Simulation summary

r²SCAN+rVV10 run on Si(001)-2×1 surface without adsorbates, band of the Si-H stretch of SiH bonded to three Si (one mode per cell) at the reacting site after the step SbH3(g) → SbH2* + H* (at the two atoms of one dimer (bare Si and bare Si)), 2.4 nm² supercell (remark: the product may have lower forms) finished: harmonic frequency = 2162 cm^-1, anharmonicity-corrected wavenumber (Morse model) = 2082 cm^-1, ν̃_harm with H replaced by ²H = 1556 cm^-1